Relaxed structures from a DFT study of interstitial O at the Si core of the Frank partial of vacancy type in SiC (P63mc)

They can include metastable forms and reference structures, such as a clean host or a free molecule. Learned potentials proposed many of the starting structures, and made any amorphous part.

The defect in the perfect supercell (C384OSi384, charge -1, net moment 0.9 μB), relaxed in r2SCAN:
769
Lattice="15.992 -20.1532 0 15.992 20.1532 0 0 0 12.3107" pbc="T T T"
C 17.771 -15.702 0.001
C 10.66 -13.223 0
C 15.991 -13.205 -0.001
Si 14.213 -12.582 -0.001
Si 19.548 -12.582 -0.001
C 14.214 -10.689 -0.001
Si 10.659 -10.073 -0.001
C 10.659 -8.185 0
C 15.991 -8.18 0
C 21.324 -8.184 -0.001
Si 7.106 -7.562 0
Si 12.436 -7.553 0
Si 17.769 -7.551 0
Si 23.101 -7.555 -0.001
C 7.106 -5.666 0.002
C 12.435 -5.66 0.002
C 17.768 -5.658 0.001
C 23.101 -5.662 0
Si 5.328 -5.046 0.001
Si 10.658 -5.038 0.002
Si 15.991 -5.036 0.001
Si 21.325 -5.037 0
C 5.32 -3.154 0.006
C 10.658 -3.15 0.002
C 26.66 -3.153 -0.001
C 15.992 -3.149 0.001
C 21.326 -3.15 0
Si 3.537 -2.527 0.016
Si 8.88 -2.52 0.002
Si 14.214 -2.52 0.001
Si 19.549 -2.52 0
Si 24.884 -2.521 -0.001
C 3.539 -0.619 0.022
C 8.883 -0.625 0.001
C 14.216 -0.626 0
Si 5.325 0.002 0.007
Si 10.659 -0.003 0.001
Si 15.993 -0.004 -0.001
Si 26.664 -0.001 -0.001
C 5.33 1.896 0.005
C 10.66 1.886 0.001
C 15.992 1.883 0
C 21.326 1.885 0
C 26.659 1.889 -0.001
Si 7.108 2.522 0.001
Si 12.437 2.514 0.001
Si 17.77 2.513 0
Si 23.103 2.516 0
C 7.108 4.417 0.002
C 12.436 4.407 0.001
C 17.769 4.406 0.001
C 23.101 4.41 0.001
C 28.432 4.424 0
Si 10.66 5.033 0.001
Si 15.991 5.028 0.001
Si 21.324 5.032 0
Si 26.654 5.041 0
Si 5.335 5.054 -0.001
C 10.659 6.92 0
C 15.991 6.914 -0.001
C 21.324 6.919 -0.001
Si 14.214 7.544 -0.001
Si 19.547 7.545 -0.001
Si 8.884 7.556 0
Si 24.876 7.557 0
O 16.617 18.717 1.071
Si 15.101 -17.59 1.534
C 15.101 -15.703 1.542
Si 13.324 -15.098 1.54
Si 18.662 -15.09 1.541
C 13.324 -13.212 1.539
C 18.659 -13.206 1.54
Si 11.547 -12.588 1.538
Si 16.88 -12.58 1.539
C 11.548 -10.694 1.538
C 16.881 -10.688 1.538
C 22.212 -10.695 1.538
Si 7.995 -10.08 1.538
Si 13.325 -10.069 1.538
Si 18.659 -10.068 1.538
C 7.995 -8.191 1.539
C 13.325 -8.182 1.539
C 18.658 -8.181 1.538
C 23.989 -8.188 1.538
Si 9.77 -7.556 1.539
Si 15.102 -7.551 1.539
Si 20.436 -7.553 1.538
Si 25.767 -7.56 1.537
C 9.77 -5.662 1.541
C 15.101 -5.658 1.54
C 20.435 -5.66 1.539
C 25.768 -5.665 1.538
Si 7.992 -5.041 1.541
Si 13.324 -5.037 1.54
Si 18.658 -5.036 1.54
Si 23.992 -5.039 1.538
C 2.688 -3.233 1.548
C 7.991 -3.152 1.541
C 23.993 -3.151 1.538
C 29.332 -3.156 1.535
C 13.325 -3.149 1.54
C 18.659 -3.149 1.539
Si 6.212 -2.522 1.542
Si 11.547 -2.52 1.54
Si 16.882 -2.519 1.539
Si 22.216 -2.52 1.538
Si 27.555 -2.521 1.535
C 6.219 -0.624 1.542
C 11.549 -0.626 1.539
C 16.883 -0.626 1.538
C 22.217 -0.626 1.537
C 27.557 -0.624 1.538
Si 7.995 -0.001 1.54
Si 13.326 -0.004 1.539
Si 18.66 -0.004 1.538
Si 23.995 -0.002 1.537
Si 29.339 0.001 1.532
C 7.995 1.889 1.541
C 13.326 1.884 1.539
C 18.659 1.884 1.538
C 23.992 1.887 1.538
C 29.327 1.897 1.538
C 2.697 1.983 1.546
Si 9.772 2.517 1.54
Si 15.103 2.513 1.539
Si 20.437 2.514 1.538
Si 25.77 2.519 1.538
Si 4.464 2.566 1.543
C 4.456 4.449 1.542
C 9.772 4.411 1.541
C 15.102 4.406 1.54
C 20.435 4.408 1.54
C 25.767 4.415 1.54
Si 7.996 5.039 1.541
Si 13.325 5.029 1.54
Si 18.658 5.029 1.539
Si 23.99 5.035 1.539
C 7.995 6.928 1.539
C 13.324 6.916 1.539
C 18.658 6.915 1.539
C 23.989 6.924 1.539
Si 11.547 7.549 1.538
Si 16.881 7.542 1.538
Si 6.22 7.564 1.539
Si 22.212 7.551 1.538
C 11.546 9.441 1.537
C 16.881 9.434 1.536
C 22.212 9.445 1.537
Si 7.997 10.077 1.537
Si 13.323 10.058 1.536
Si 18.66 10.055 1.538
C 13.321 11.942 1.536
C 18.661 11.939 1.539
Si 15.097 12.556 1.539
Si 20.442 12.569 1.539
C 15.097 14.438 1.539
C 20.451 14.456 1.542
Si 18.676 15.041 1.54
Si 13.332 15.1 1.536
Si 16.856 17.196 1.498
C 0.918 -0.157 1.588
Si 2.736 0.121 1.56
Si 15.975 -20.034 3.149
C 15.982 -18.171 3.107
Si 17.775 -17.587 3.09
C 17.771 -15.702 3.084
Si 15.989 -15.09 3.083
C 10.661 -13.223 3.078
C 15.991 -13.205 3.08
C 21.325 -13.213 3.082
Si 14.213 -12.582 3.078
Si 19.548 -12.582 3.08
C 8.884 -10.702 3.077
C 14.214 -10.689 3.077
C 19.547 -10.69 3.078
Si 10.659 -10.073 3.077
Si 15.992 -10.067 3.077
Si 21.325 -10.071 3.077
C 10.659 -8.186 3.078
C 15.991 -8.18 3.078
C 21.324 -8.184 3.077
Si 7.107 -7.562 3.079
Si 12.436 -7.553 3.078
Si 17.769 -7.551 3.078
Si 23.101 -7.555 3.077
C 7.107 -5.667 3.081
C 12.435 -5.66 3.08
C 17.768 -5.658 3.079
C 23.101 -5.662 3.077
Si 5.331 -5.047 3.081
Si 10.658 -5.038 3.08
Si 15.991 -5.036 3.079
Si 21.325 -5.037 3.078
Si 26.658 -5.041 3.076
C 5.325 -3.155 3.08
C 26.661 -3.152 3.074
C 10.658 -3.15 3.079
C 15.992 -3.149 3.078
C 21.326 -3.15 3.077
Si 3.544 -2.527 3.074
Si 8.881 -2.52 3.08
Si 14.214 -2.52 3.079
Si 19.549 -2.519 3.077
Si 24.884 -2.52 3.075
C 3.56 -0.621 3.081
C 8.883 -0.625 3.079
C 14.215 -0.626 3.077
C 19.55 -0.626 3.076
C 24.885 -0.625 3.075
C 30.234 -0.62 3.075
Si 5.337 0.002 3.084
Si 10.66 -0.003 3.079
Si 15.993 -0.004 3.077
Si 21.328 -0.003 3.076
Si 26.663 -0.001 3.074
C 5.334 1.897 3.081
C 10.66 1.886 3.079
C 15.992 1.883 3.078
C 21.326 1.885 3.077
C 26.659 1.889 3.076
Si 7.11 2.522 3.082
Si 12.437 2.514 3.079
Si 17.77 2.513 3.077
Si 23.103 2.516 3.077
Si 28.435 2.526 3.077
C 7.109 4.418 3.081
C 12.436 4.408 3.079
C 17.769 4.406 3.079
C 23.101 4.41 3.078
C 28.432 4.423 3.079
Si 10.66 5.033 3.08
Si 15.991 5.028 3.078
Si 21.324 5.031 3.078
Si 26.654 5.041 3.078
Si 5.336 5.054 3.084
C 10.659 6.921 3.078
C 15.991 6.914 3.078
C 21.324 6.919 3.078
Si 14.214 7.545 3.077
Si 19.547 7.545 3.078
Si 8.884 7.556 3.078
Si 24.876 7.557 3.078
C 14.214 9.437 3.075
C 19.548 9.437 3.077
C 8.884 9.451 3.076
Si 10.661 10.07 3.076
Si 15.992 10.054 3.077
Si 21.324 10.064 3.078
C 15.991 11.938 3.08
C 10.661 11.959 3.076
C 21.325 11.95 3.081
Si 12.439 12.585 3.075
Si 17.771 12.564 3.081
C 12.44 14.481 3.076
C 17.771 14.451 3.085
Si 15.981 15.041 3.096
C 15.986 16.921 3.102
Si 14.236 17.626 3.071
Si 15.096 -17.587 4.636
C 15.097 -15.703 4.63
Si 13.321 -15.098 4.62
Si 18.659 -15.097 4.623
C 13.323 -13.212 4.617
C 18.659 -13.21 4.62
Si 11.547 -12.589 4.617
Si 16.881 -12.58 4.618
C 11.548 -10.695 4.615
C 16.882 -10.688 4.616
C 22.213 -10.695 4.617
Si 7.996 -10.079 4.616
Si 13.325 -10.07 4.616
Si 18.659 -10.068 4.616
C 7.995 -8.191 4.618
C 13.325 -8.182 4.617
C 18.658 -8.181 4.617
C 23.989 -8.188 4.615
Si 9.771 -7.556 4.617
Si 15.102 -7.551 4.617
Si 20.435 -7.553 4.616
Si 25.766 -7.559 4.615
C 9.77 -5.662 4.619
C 15.102 -5.658 4.618
C 20.435 -5.659 4.617
C 25.766 -5.665 4.615
Si 7.992 -5.04 4.62
Si 13.324 -5.036 4.618
Si 18.658 -5.036 4.617
Si 23.991 -5.039 4.615
C 2.663 -3.155 4.618
C 7.993 -3.151 4.619
C 23.992 -3.15 4.614
C 29.327 -3.155 4.61
C 13.325 -3.149 4.618
C 18.659 -3.149 4.616
Si 6.214 -2.523 4.619
Si 11.547 -2.52 4.618
Si 16.881 -2.519 4.617
Si 22.216 -2.52 4.615
Si 27.551 -2.523 4.613
C 0.886 -0.621 4.624
C 6.221 -0.625 4.622
C 11.549 -0.626 4.617
C 16.883 -0.626 4.615
C 22.216 -0.626 4.614
C 27.552 -0.625 4.613
Si 2.664 0.004 4.619
Si 7.996 -0.002 4.62
Si 13.326 -0.004 4.617
Si 18.66 -0.004 4.615
Si 23.994 -0.002 4.614
Si 29.328 0.002 4.615
C 2.665 1.899 4.619
C 7.996 1.888 4.62
C 13.326 1.884 4.617
C 18.659 1.883 4.616
C 23.992 1.886 4.615
C 29.322 1.897 4.618
Si 4.443 2.527 4.62
Si 9.772 2.517 4.619
Si 15.103 2.513 4.617
Si 20.437 2.514 4.616
Si 25.769 2.519 4.615
C 4.442 4.424 4.619
C 9.772 4.411 4.619
C 15.102 4.406 4.618
C 20.435 4.408 4.617
C 25.766 4.414 4.617
Si 7.996 5.039 4.62
Si 13.325 5.03 4.618
Si 18.658 5.029 4.617
Si 23.989 5.035 4.617
C 7.996 6.928 4.618
C 13.325 6.917 4.617
C 18.658 6.915 4.617
C 23.989 6.924 4.617
Si 16.881 7.543 4.616
Si 6.221 7.564 4.619
Si 11.548 7.55 4.616
Si 22.212 7.551 4.617
C 11.548 9.444 4.614
C 16.883 9.435 4.615
C 22.213 9.445 4.617
Si 7.998 10.077 4.615
Si 13.325 10.062 4.614
Si 18.66 10.059 4.617
C 13.323 11.948 4.615
C 18.66 11.945 4.619
Si 15.1 12.568 4.622
Si 20.434 12.586 4.617
C 15.094 14.454 4.631
C 20.432 14.482 4.619
Si 13.326 15.106 4.615
Si 18.655 15.103 4.618
Si 16.878 17.625 4.607
C 15.991 -18.255 6.158
Si 17.768 -17.624 6.16
C 17.767 -15.727 6.158
Si 15.992 -15.095 6.162
C 10.661 -13.224 6.155
C 15.994 -13.209 6.158
C 21.323 -13.221 6.157
Si 14.215 -12.585 6.156
Si 19.548 -12.585 6.158
C 8.885 -10.702 6.154
C 14.215 -10.691 6.154
C 19.548 -10.692 6.155
Si 10.66 -10.074 6.155
Si 15.992 -10.067 6.154
Si 21.325 -10.071 6.155
C 10.66 -8.186 6.156
C 15.991 -8.18 6.155
C 21.323 -8.184 6.155
Si 7.106 -7.56 6.156
Si 12.436 -7.553 6.156
Si 17.769 -7.551 6.155
Si 23.101 -7.555 6.154
C 7.104 -5.665 6.158
C 12.436 -5.66 6.157
C 17.768 -5.658 6.156
C 23.1 -5.662 6.155
Si 5.327 -5.042 6.158
Si 10.658 -5.038 6.158
Si 15.991 -5.036 6.157
Si 21.324 -5.037 6.155
Si 26.655 -5.041 6.153
C 5.326 -3.152 6.159
C 10.658 -3.15 6.157
C 26.658 -3.152 6.152
C 15.992 -3.149 6.156
C 21.325 -3.149 6.154
Si 3.55 -2.521 6.16
Si 8.88 -2.52 6.158
Si 14.214 -2.52 6.156
Si 19.548 -2.52 6.155
Si 24.882 -2.52 6.153
C 3.551 -0.623 6.16
C 8.883 -0.625 6.158
C 14.216 -0.626 6.155
C 19.549 -0.626 6.154
C 24.883 -0.625 6.152
C 30.21 -0.624 6.156
Si 0 0.002 6.167
Si 5.328 0 6.159
Si 10.66 -0.003 6.157
Si 15.993 -0.004 6.155
Si 21.327 -0.003 6.154
Si 26.66 -0.001 6.153
C 5.329 1.891 6.159
C 10.66 1.885 6.157
C 15.992 1.883 6.155
C 21.325 1.884 6.154
C 26.655 1.889 6.154
Si 7.106 2.52 6.158
Si 12.437 2.514 6.156
Si 17.77 2.513 6.155
Si 23.102 2.516 6.154
Si 28.43 2.524 6.155
C 7.106 4.415 6.158
C 12.436 4.408 6.157
C 17.769 4.406 6.156
C 23.101 4.41 6.156
C 28.428 4.42 6.157
Si 5.33 5.043 6.159
Si 10.66 5.034 6.157
Si 15.991 5.028 6.156
Si 21.324 5.032 6.156
Si 26.652 5.04 6.156
C 10.66 6.922 6.156
C 15.991 6.914 6.155
C 21.324 6.919 6.155
Si 14.215 7.547 6.154
Si 19.547 7.547 6.155
Si 8.885 7.557 6.156
Si 24.876 7.557 6.155
C 14.216 9.44 6.153
C 19.549 9.44 6.154
C 8.885 9.451 6.154
Si 10.662 10.072 6.154
Si 15.994 10.059 6.154
Si 21.323 10.069 6.155
C 15.994 11.945 6.155
C 10.661 11.96 6.154
C 21.323 11.958 6.156
Si 12.438 12.588 6.153
Si 17.769 12.583 6.155
C 12.437 14.483 6.154
C 17.768 14.48 6.157
Si 15.991 15.104 6.156
C 15.993 16.997 6.15
Si 14.219 17.631 6.151
Si 15.104 -17.624 7.695
C 15.102 -15.727 7.695
Si 13.325 -15.107 7.695
Si 18.656 -15.106 7.697
C 13.326 -13.218 7.694
C 18.659 -13.216 7.695
Si 11.549 -12.591 7.694
Si 16.883 -12.58 7.694
C 11.55 -10.696 7.693
C 16.883 -10.688 7.693
C 22.212 -10.698 7.693
Si 7.996 -10.079 7.693
Si 13.326 -10.07 7.693
Si 18.66 -10.067 7.693
C 7.995 -8.19 7.694
C 13.325 -8.182 7.694
C 18.658 -8.18 7.694
C 23.988 -8.188 7.692
Si 9.77 -7.556 7.695
Si 15.102 -7.551 7.694
Si 20.436 -7.552 7.694
Si 25.765 -7.56 7.692
C 9.769 -5.662 7.696
C 15.102 -5.658 7.696
C 20.435 -5.659 7.695
C 25.764 -5.665 7.692
Si 7.991 -5.04 7.697
Si 13.324 -5.036 7.696
Si 18.658 -5.036 7.695
Si 23.989 -5.039 7.693
C 2.662 -3.154 7.699
C 7.991 -3.151 7.697
C 23.991 -3.15 7.692
C 29.32 -3.155 7.69
C 13.325 -3.149 7.695
C 18.659 -3.149 7.694
Si 6.212 -2.521 7.699
Si 11.547 -2.52 7.696
Si 16.882 -2.519 7.694
Si 22.215 -2.52 7.693
Si 27.545 -2.521 7.691
C 0.886 -0.625 7.704
C 6.215 -0.625 7.699
C 11.549 -0.626 7.695
C 16.883 -0.626 7.693
C 22.216 -0.626 7.692
C 27.546 -0.625 7.692
Si 2.662 0.001 7.702
Si 7.992 -0.002 7.697
Si 13.326 -0.004 7.694
Si 18.66 -0.004 7.693
Si 23.994 -0.002 7.692
Si 29.322 0.001 7.694
C 2.663 1.893 7.699
C 7.993 1.887 7.697
C 13.326 1.884 7.695
C 18.659 1.883 7.694
C 23.99 1.886 7.693
C 29.319 1.894 7.693
Si 4.44 2.522 7.698
Si 9.77 2.516 7.696
Si 15.103 2.513 7.694
Si 20.437 2.514 7.694
Si 25.766 2.519 7.693
C 4.44 4.419 7.697
C 9.771 4.411 7.696
C 15.102 4.406 7.695
C 20.435 4.407 7.695
C 25.764 4.414 7.695
Si 7.994 5.037 7.696
Si 13.325 5.03 7.695
Si 18.658 5.028 7.695
Si 23.988 5.035 7.695
C 7.996 6.926 7.695
C 13.325 6.917 7.693
C 18.659 6.914 7.693
C 23.988 6.924 7.694
Si 16.882 7.542 7.692
Si 6.22 7.561 7.695
Si 11.549 7.551 7.694
Si 22.212 7.552 7.693
C 11.55 9.445 7.692
C 16.884 9.433 7.689
C 22.213 9.447 7.692
Si 7.997 10.077 7.692
Si 13.327 10.065 7.691
Si 18.659 10.064 7.692
C 13.326 11.953 7.691
C 18.658 11.953 7.693
Si 15.104 12.581 7.69
Si 20.433 12.59 7.694
C 15.101 14.477 7.688
C 20.431 14.485 7.697
Si 13.326 15.107 7.692
Si 18.652 15.109 7.697
Si 16.876 17.627 7.696
Si 15.991 -20.147 9.243
C 15.988 -18.251 9.231
Si 17.765 -17.624 9.237
C 17.766 -15.727 9.236
Si 15.991 -15.092 9.228
C 10.66 -13.223 9.233
C 15.994 -13.207 9.23
C 21.323 -13.221 9.233
Si 14.215 -12.584 9.232
Si 19.548 -12.585 9.232
C 8.884 -10.701 9.231
C 14.215 -10.691 9.231
C 19.548 -10.692 9.231
Si 10.66 -10.074 9.232
Si 15.992 -10.067 9.232
Si 21.325 -10.071 9.231
C 10.66 -8.186 9.233
C 15.991 -8.18 9.233
C 21.324 -8.184 9.232
Si 7.105 -7.56 9.233
Si 12.436 -7.553 9.233
Si 17.769 -7.551 9.233
Si 23.101 -7.556 9.232
C 7.104 -5.665 9.235
C 12.435 -5.659 9.235
C 17.768 -5.658 9.234
C 23.101 -5.662 9.233
Si 5.326 -5.042 9.237
Si 10.658 -5.038 9.235
Si 15.991 -5.036 9.234
Si 21.325 -5.037 9.233
Si 26.653 -5.041 9.231
C 5.324 -3.152 9.238
C 26.655 -3.152 9.23
C 10.658 -3.15 9.235
C 15.992 -3.149 9.234
C 21.326 -3.149 9.232
Si 3.545 -2.52 9.242
Si 8.88 -2.52 9.236
Si 14.214 -2.52 9.234
Si 19.549 -2.519 9.233
Si 24.881 -2.52 9.231
C 3.547 -0.623 9.244
C 8.881 -0.625 9.235
C 14.216 -0.626 9.233
C 19.55 -0.626 9.232
C 24.882 -0.625 9.231
C 30.208 -0.624 9.231
Si 5.324 0 9.239
Si 10.659 -0.003 9.234
Si 15.993 -0.004 9.232
Si 21.328 -0.003 9.232
Si 26.659 -0.002 9.232
C 5.327 1.89 9.238
C 10.659 1.885 9.234
C 15.992 1.883 9.233
C 21.326 1.884 9.232
C 26.654 1.889 9.231
Si 7.104 2.519 9.236
Si 12.437 2.514 9.233
Si 17.77 2.513 9.233
Si 23.102 2.516 9.233
Si 28.428 2.525 9.231
C 7.106 4.415 9.235
C 12.436 4.407 9.234
C 17.769 4.405 9.234
C 23.101 4.41 9.234
C 28.427 4.422 9.232
Si 5.33 5.043 9.236
Si 10.66 5.033 9.234
Si 15.991 5.028 9.233
Si 21.324 5.031 9.233
Si 26.652 5.041 9.233
C 10.66 6.92 9.232
C 15.992 6.914 9.232
C 21.324 6.919 9.232
Si 14.215 7.545 9.232
Si 19.547 7.546 9.231
Si 8.885 7.556 9.233
Si 24.876 7.557 9.232
C 8.884 9.45 9.231
C 14.215 9.437 9.229
C 19.549 9.438 9.228
Si 10.661 10.07 9.23
Si 15.995 10.054 9.226
Si 21.323 10.069 9.23
C 15.995 11.935 9.221
C 10.659 11.958 9.23
C 21.323 11.958 9.232
Si 12.436 12.585 9.229
Si 17.768 12.58 9.232
C 12.432 14.48 9.227
C 17.765 14.477 9.235
Si 15.986 15.097 9.227
C 15.989 16.991 9.228
Si 14.216 17.629 9.231
Si 15.09 -17.58 10.748
C 15.079 14.415 10.732
C 15.094 -15.695 10.758
Si 13.32 -15.095 10.768
Si 18.658 -15.097 10.772
C 13.322 -13.21 10.771
C 18.659 -13.211 10.77
Si 11.546 -12.587 10.771
Si 16.881 -12.58 10.77
C 11.548 -10.694 10.77
C 16.882 -10.688 10.77
C 22.212 -10.696 10.769
Si 7.995 -10.079 10.77
Si 13.325 -10.07 10.771
Si 18.659 -10.068 10.77
C 7.995 -8.191 10.771
C 13.325 -8.182 10.772
C 18.658 -8.181 10.771
C 23.989 -8.188 10.77
Si 9.771 -7.556 10.772
Si 15.102 -7.551 10.772
Si 20.436 -7.553 10.771
Si 25.766 -7.56 10.77
C 9.769 -5.662 10.774
C 15.102 -5.658 10.773
C 20.435 -5.659 10.772
C 25.766 -5.665 10.771
Si 7.991 -5.039 10.774
Si 13.324 -5.036 10.773
Si 18.658 -5.036 10.773
Si 23.991 -5.039 10.772
C 2.656 -3.156 10.782
C 7.99 -3.15 10.775
C 23.992 -3.15 10.771
C 29.318 -3.162 10.765
C 13.325 -3.149 10.773
C 18.659 -3.149 10.772
Si 6.21 -2.523 10.778
Si 11.547 -2.52 10.773
Si 16.882 -2.519 10.772
Si 22.216 -2.52 10.771
Si 27.548 -2.524 10.769
C 0.875 -0.617 10.79
C 6.213 -0.625 10.778
C 11.549 -0.626 10.772
C 16.883 -0.626 10.771
C 22.217 -0.626 10.77
C 27.551 -0.625 10.77
Si 2.651 0.002 10.786
Si 7.991 -0.002 10.775
Si 13.326 -0.004 10.772
Si 18.66 -0.004 10.771
Si 23.995 -0.003 10.771
Si 29.329 0.005 10.773
C 2.66 1.898 10.779
C 7.994 1.887 10.773
C 13.326 1.884 10.772
C 18.659 1.883 10.771
C 23.992 1.886 10.771
C 29.318 1.901 10.766
Si 4.439 2.526 10.777
Si 9.771 2.517 10.773
Si 15.103 2.513 10.772
Si 20.437 2.514 10.772
Si 25.769 2.519 10.772
C 4.441 4.423 10.776
C 9.771 4.411 10.773
C 15.102 4.406 10.773
C 20.435 4.407 10.773
C 25.766 4.414 10.773
Si 7.995 5.038 10.773
Si 13.325 5.029 10.772
Si 18.658 5.028 10.772
Si 23.989 5.035 10.773
C 7.996 6.927 10.772
C 13.325 6.916 10.771
C 18.658 6.915 10.771
C 23.989 6.924 10.771
Si 11.547 7.548 10.771
Si 16.881 7.543 10.77
Si 6.221 7.564 10.77
Si 22.212 7.551 10.771
C 11.545 9.44 10.769
C 16.882 9.434 10.767
C 22.212 9.445 10.769
Si 7.997 10.077 10.77
Si 13.322 10.056 10.768
Si 18.66 10.057 10.766
C 13.316 11.937 10.767
C 18.66 11.941 10.765
Si 15.092 12.547 10.751
Si 20.433 12.585 10.771
C 20.431 14.481 10.774
Si 13.324 15.097 10.763
Si 18.651 15.1 10.777
Si 16.859 17.609 10.787
C 15.945 16.801 12.231
Si 15.984 -20.028 12.296
C 15.968 -18.155 12.269
Si 17.765 -17.589 12.307
Si 15.989 -15.091 12.307
C 21.325 -13.214 12.309
C 8.884 -10.701 12.309
C 19.547 -10.69 12.309
Si 15.992 -10.067 12.309
Si 21.325 -10.071 12.309
Si 26.658 -5.042 12.309
C 19.55 -0.626 12.309
C 24.885 -0.625 12.309
C 30.231 -0.618 12.306
Si 21.328 -0.003 12.309
Si 28.435 2.527 12.308
C 14.213 9.434 12.307
C 19.548 9.437 12.307
C 8.883 9.45 12.309
Si 10.661 10.07 12.308
Si 15.991 10.053 12.306
Si 21.324 10.064 12.307
C 15.989 11.936 12.303
C 10.66 11.958 12.309
C 21.325 11.95 12.307
Si 12.439 12.582 12.307
Si 17.774 12.556 12.305
C 17.771 14.438 12.306
C 12.441 14.479 12.308
Si 15.964 14.982 12.264
Si 14.24 17.609 12.299
